{"formula": "Cd5OS4", "sg": "No. 119", "xc": "r²SCAN+D3(BJ)", "V/N [A^3/atom]": 22.8}
{"formula": "MgPbHg2S4", "sg": "No. 121", "xc": "HISS", "θD from elastic constants [K]": 123.9}
{"formula": "TiMoSTe3", "sg": "No. 8", "xc": "r²SCAN+rVV10", "V/N [A^3/atom]": 24.7}
{"formula": "AgAl4Si", "sg": "P4/mmm", "xc": "GGA-PBEsol", "isotropic shear modulus μ (Hill approximation) [GPa]": 31.02, "Hill-averaged Young's modulus [GPa]": 82.97, "c11 [GPa]": 145.7, "c12 [GPa]": 38.09, "c13 [GPa]": 67.27, "c33 [GPa]": 128.3}
{"formula": "Au3CuAg2", "sg": "No. 12", "case": "uniaxially strained by +3% along [010], zero transverse strain", "xc": "HSE12s+SOC", "calculated VBM–CBM gap [eV]": 0.00}
{"formula": "MoTi4C5", "sg": "No. 87", "xc": "PET-OMAD-S (machine-learned potential)", "remark": "without LO-TO splitting", "highest optical phonon frequency at Γ [1/cm]": 656}
{"formula": "Ti2AlN MAX phase", "xc": "rVV10", "N(E) within ~0.2 eV of EF [states/eV per atom]": 0.478}
{"formula": "VGeP", "sg": "P4/nmm", "case": "on the lattice of TaGeP", "xc": "PBEsol+DMFT", "largest long-lived d-shell local moment in the paramagnetic state [μ_B]": 0.206, "maximum equal-time d-shell moment [μ_B]": 1.885, "quasiparticle mass enhancement": 1.285}